scandium zinc silicide (ScZnSi) in P-6m2, hexagonal
functional: PBE
V/N: 16.6 A^3/atom

ZrTiSi2O8 in P321, trigonal, P321-ordered, unlike-pair fraction 0%
functional: rigid-ion Morse (force field)
V/N: 20.1 A^3/atom